Compound; Symmetry; Method; Volume per atom [Å³ per atom]
hexagonal Rb2AgBi; P63/mmc; r²SCAN+rVV10; 36.9
cubic LaLuCo4; F-43m; r2SCAN; 15.6
monoclinic K2Zn(CO3)2; C2/m; r2SCAN; 12.0
LiCa2IrN2; Pmmm; r2SCAN; 16.4